r2SCAN + T-matrix and Boltzmann transport predicts that a vacancy on the Sb sublattice of GaSb-I (q = +1, defect density 1×10²⁰ cm⁻³, without phonon-carrier scattering) (remark: this method missed its lab check on dopants that give free carriers; the defect's scattering is probably a little low; a lower structure may have been missed; this charge state may not be the stable one) has a lattice thermal conductivity at 200 K of 12.2 W/(m K), a lattice thermal conductivity at 400 K of 8.10 W/(m K) and a lattice thermal conductivity at 600 K of 6.22 W/(m K).
r2SCAN + T-matrix and Boltzmann transport predicts that the C interstitial in wurtzite ZnO (1×10²⁰ defects per cm³ in the +1 charge state, 1 unpaired spin each, without phonon-carrier scattering, isotropic average) (remark: this method missed its lab check on dopants that give free carriers; the defect's scattering is probably a little low; leaves out scattering by the defect's spin or reorientation; rough, as an atom is too loosely held to be harmonic) has a lattice thermal conductivity at 200 K of 45.1 W/(m K), a lattice thermal conductivity at 400 K of 23.4 W/(m K) and a lattice thermal conductivity at 600 K of 15.6 W/(m K).
PBEsol (partly with r2SCAN force constants) + T-matrix and Boltzmann transport gives Ca on C's site in C (Fd-3m) (neutral, 1e20 defects/cm³) (remark: the same calculation in r2SCAN missed its lab check; rough, as its electronic state depends on the k-points; the force constants are rough; sensitive to a small gap between the defect's levels) a lattice thermal conductivity at 200 K of 826 W/(m K), a lattice thermal conductivity at 400 K of 408 W/(m K) and a lattice thermal conductivity at 600 K of 357 W/(m K).
r2SCAN + T-matrix and Boltzmann transport predicts that V on In's site in wurtzite InN (P63mc) (charge +2, no free-carrier scattering, 1e20 defects/cm³, averaged over directions) (remark: this method missed its lab check on dopants that give free carriers; the defect's scattering is probably a little low; the change in the bonds probably reaches beyond the atoms calculated) has a lattice thermal conductivity at 200 K of 85.4 W/(m K), a lattice thermal conductivity at 400 K of 45.0 W/(m K) and a lattice thermal conductivity at 600 K of 31.2 W/(m K).